DFT results

AlInN3Sc (P3m1, No. 156) by DFT (PBEsol) => lowest zone-center optical phonon frequency (negative if imaginary) 131.4 cm-1, average high-frequency dielectric constant 8.195, directionally averaged long-wavelength refractive index 2.863, birefringence Δn (n_e − n_o) 0.000
Ba2CaMgSe4 (P2/m, No. 10) by DFT (r2SCAN) (remark: without LO-TO splitting) => highest optical phonon frequency at Γ 221 cm-1
MgLaCu2 (Fm-3m), +2.4% biaxial strain in the (111) plane by DFT (r2SCAN) => lowest zone-center optical phonon frequency (negative if imaginary) 45.14 cm-1
AuCuSc (Cmcm, No. 63) by hybrid DFT (HSE06) => calculated bandgap 0.0 eV
MgHF (I212121) by DFT (r2SCAN) => average high-frequency dielectric constant 1.604, directionally averaged long-wavelength refractive index 1.266
NNbTi (P4/nmm, No. 129) by PET-OMat-S (machine-learned potential) => compression modulus 214 GPa
ZnBiO2I (I4mm) by SOGGA11 (remark: doubtful: it relaxed to a cell whose proportions differ from the given one's by over 8%) => ΔH_f -0.8 eV/atom
antiperovskite OSnSr3, +0.8% [001] uniaxial strain by SCAN => V/N 27 A^3/atom
Ag2HgPbSe2Te2 (Fmm2) by hybrid DFT (HSE06) (remark: doubtful: it includes the strain energy of another functional's geometry) => ΔH_f -0.2 eV/atom
IrLiSbSc (F-43m, No. 216) by WC => V/N 16 A^3/atom
Ca3YSc2Pt6 (C2) by DFT (r2SCAN) => theoretical density 9.654 g/cm3, average distance from each atom to its closest neighbor 2.815 angstrom, cell parameter a 9.472 angstrom, unit-cell parameter b 10.44 angstrom, unit-cell edge length c 5.727 angstrom, conventional-cell β 116.8 deg
CdMg5Te6 (Pm, No. 6) by DFT (r2SCAN) => ΔH_f -1.0 eV/atom
LaNRu2Si2 (I4/mmm, No. 139), +1.5% [110] uniaxial strain by HSE12s => density of states N(E) averaged over approximately E_F ± 0.2 eV 0.124 states/eV per atom, energy difference ΔE with respect to the unstrained lattice 2.320 meV atom⁻¹, uniaxial stress (tension positive) 3.206 GPa
In4IrLa2Pd (Amm2, No. 38) by hybrid DFT (HSE06) => ΔH_f -0.8 eV/atom
Ba3Se2Te (P-3m1) by SOGGA => elastic modulus C13 28.90 GPa, elastic modulus C33 55.57 GPa, elastic modulus C44 30.73 GPa, Poisson's ratio from the Hill-averaged bulk and shear moduli 0.266, aggregate compressional wave velocity V_P 3.541 km s⁻¹, polycrystalline transverse sound velocity 1.999 km s⁻¹
SrLaAg2Ga2 (P-3m1) by DFT (PBEsol) => density of states N(E) averaged over approximately E_F ± 0.2 eV 0.867 states/eV per atom, Hill shear modulus 18.29 GPa, E_Hill 48.63 GPa, elastic modulus C11 96.84 GPa, elastic modulus C12 42.24 GPa, elastic modulus C13 37.67 GPa
GeSi3TaW (Cm, No. 8) by DFT (PBEsol) => compression modulus 202 GPa
Mo2SeTe3 (Pm, No. 6) by r²SCAN+D3(BJ) => lowest zone-center optical phonon frequency (negative if imaginary) 99.82 cm-1
SrAu2Ga (R-3m) by DFT (PBEsol) => resistivity ρ at 300 K 19 micro-ohm cm
Na2NiPd2Se4 (Fmmm) by MACE-MPA-0 (machine-learned potential) (remark: doubtful: it relaxed to a cell whose proportions differ from the given one's by over 8%) => maximum phonon frequency at Γ (simulation cell) 278.5 cm-1, mixing enthalpy with respect to Fmmm Na2Pd3Se4 and Fmmm Na2Ni3Se4 -4.561 meV atom⁻¹
Cd2GaNaO4 (I-42m, No. 121) by MACE-MPA-0 (machine-learned potential) => V/N 15 A^3/atom
BaBi2LaNi2 (P-3m1, No. 164) by hybrid DFT (HSE06) => ΔH_f -0.7 eV/atom
PdSiTi (P-62m, No. 189) by hybrid DFT (HSE06) (remark: doubtful: it includes the strain energy of another functional's geometry) => ΔH_f -0.9 eV/atom
AlNiZr2 (Pmm2, No. 25) by SCAN+rVV10 => density of states N(E) averaged over approximately E_F ± 0.2 eV 0.899 states/eV per atom, Fermi-surface average of v_F 2.176 10⁵ m/s
Ti3MoSi2 (P4/mmm) by DFT (LDA) (remark: doubtful: it includes the strain energy of another functional's geometry) => ΔH_f -0.5 eV/atom
Ba2O7Ta2 (C2/m, No. 12) by DFT (PBEsol) => Debye temperature from elastic wave velocities 223.0 K
MgAs2O6 (P-31m) by hybrid DFT (HSE06) => cell parameter a 4.758 angstrom, unit-cell edge length c 4.559 angstrom, theoretical density 5.019 g/cm3, average distance from each atom to its closest neighbor 1.857 angstrom, distance from oxygen to the closest atom in its first coordination shell 1.821 angstrom, longest center-to-vertex distance in the O coordination polyhedron 1.821 angstrom
Ge2Mo5V (P-4m2, No. 115) by hybrid DFT (HSE06) => lowest zone-center optical phonon frequency (negative if imaginary) 149.4 cm-1
barium zincate (P3_121, No. 152), -3.6% uniaxial deformation along [0001], cell otherwise fixed by DFT (PBEsol) => lowest zone-center optical phonon frequency (negative if imaginary) 75.71 cm-1, average high-frequency dielectric constant 4.278, directionally averaged long-wavelength refractive index 2.068, birefringence Δn (n_e − n_o) 0.003
S6V2W (R-3, No. 148) by r²SCAN+rVV10 => density of states N(E) averaged over approximately E_F ± 0.2 eV 0.599 states/eV per atom, Hill shear modulus 35.31 GPa, E_Hill 85.47 GPa, elastic modulus C11 183.9 GPa, elastic modulus C12 23.38 GPa, elastic modulus C13 19.24 GPa
silver(I) selenide (Cmcm, No. 63), at the lattice parameters of Ag2S by DFT (PBEsol) => calculated lowest direct band-gap energy E_dir 0.656 eV [experimental value: unstrained Ag2Se (P212121): band gap 0.08 eV (293 K)]
Fr2KInH2F4 (I4/mmm) by DFT (PBEsol) => lowest zone-center optical phonon frequency (negative if imaginary) 43.14 cm-1, average high-frequency dielectric constant 2.708, directionally averaged long-wavelength refractive index 1.646, birefringence Δn (n_e − n_o) 0.025